- Co4NiCu (P3m1), (11-20) surface, 3.7 Å film: DFT (r2SCAN) surface energy 2.43 J/m2
- orthorhombic Ca₂Pt₂Ge (Fdd2): optB88-vdW (remark: doubtful: it includes the strain energy of another functional's geometry) formation energy -0.95 eV/atom
- tetragonal zinc aluminum selenide (ZnAl₂Se₄) (P4̄2m), neutral Se self-interstitial (Seᵢ), pure-element reservoirs, 56-atom supercell: r2SCAN+D4 (remark: doubtful: it includes the strain energy of another functional's geometry) formation energy 2.28 eV
- tetragonal Rh₃Pd (I4/mmm): DFT (PBEsol) density of states within about 0.2 eV of the Fermi level 1.488 states/eV per atom, mean Fermi velocity 3.488 10⁵ m/s
- rhombohedral Ni₅Sn (R32), Zn at the Ni position (Zn_Ni) (next to 9 Ni and 3 Sn), 1 out of 20: DFT (r2SCAN) (remark: doubtful: it includes the strain energy of another functional's geometry) substitution energy -0.15 eV
- triclinic SnGeSi₂O₈ (P1): MACE-MPA-0+D3(BJ) (machine-learned potential) transverse speed of sound in a polycrystal 2.133 km/s, elastic Debye temperature 277.7 K
- rhombohedral InAl₃As₂Sb₂ (R3m): MACE-MPA-0+D3(BJ) (machine-learned potential) formation energy -0.16 eV/atom
- rhombohedral Hf₃RhS₆ (R3̄): MACE-MPA-0 (machine-learned potential) shear modulus (Hill average) 43.50 GPa, Young's modulus (Hill average) 110.7 GPa, elastic constant C11 142.9 GPa, elastic constant C12 41.54 GPa, elastic constant C13 55.55 GPa, elastic constant C33 139.6 GPa
- TiRuIrAl, slab cut parallel to the (110) plane, ~11 Å thick, outermost Al replaced by Tl: DFT (r2SCAN) work function 4.32 eV
- rhombohedral MgCd₄S₃Se₂(112̄0) surface (R3m), t_film = 8.3 Å: hybrid DFT (HSE06) calculated band gap 2.63 eV
- rhombohedral B₅SbAs₄ (R3m), neutral vacant B site (Vac_B) (site 3 of 5), pure-element reservoirs, 30-atom supercell: hybrid DFT (HSE06) (remark: doubtful: it includes the strain energy of another functional's geometry) formation energy 3.09 eV
- Pd5AgAu2 (Cmmm): PET-MAD-S 1.6 (machine-learned potential) transverse speed of sound in a polycrystal 1.716 km/s, elastic Debye temperature 229.2 K
- TiMoAl2 (Imm2), (010) surface, 12.6 Å film: hybrid DFT (HSE06) work function 4.26 eV
- monoclinic Ge₂SnCl₈ (C2/m): hybrid DFT (HSE06) (remark: doubtful: it includes the strain energy of another functional's geometry) formation energy -0.84 eV/atom
- monoclinic InGaAl₃As₅(010) surface (Cm), t_film = 8.1 Å: DFT (PBEsol) calculated band gap 1.06 eV
- monoclinic PtPdSe₄ (C2/m), isolated sheet, 2L: rVV10 work function 5.15 eV
- monoclinic Sc₁₂SbAsSe₁₀ (C2/m): DFT (PBEsol) volume 20.1 Å³/atom
- monoclinic ScCu₉Ga₂ (C2/m): BEEF-vdW density of states within about 0.4 eV of the Fermi level 0.465 states/eV per atom
- TiMnO4 (P2/c), neutral Mn vacancy, 24-atom cell: DFT (PBEsol) (remark: not the ground state) calculated gap between filled and empty levels 0.000 eV
- trigonal LiTiTe₂(101̄0) surface (P3̄m1), t_film = 10.1 Å: DFT (LDA) work function 4.72 eV
- YbPt2B (P6222), neutral B vacancy, 36-atom cell, from the pure elements: BEEF-vdW (remark: doubtful: it includes the strain energy of another functional's geometry) formation energy 1.13 eV
- orthorhombic ZrCuSi (Pnma), Zn at the Cu position (Zn_Cu), 1 out of 8: TASK density of states within about 0.4 eV of the Fermi level 0.363 states/eV per atom
- face-centered cubic rhodium, substitutional Mo impurity (Mo_Rh), 1 out of 27: DFT (r2SCAN) lattice constant a 3.805 Å, mean distance from the doped site to its 12 nearest neighbours 2.660 Å, change in volume per atom 0.389 %
- Zr2PdAl3 (P63/mmc), (10-10) surface, 9.2 Å film: DFT (PBEsol) work function 3.79 eV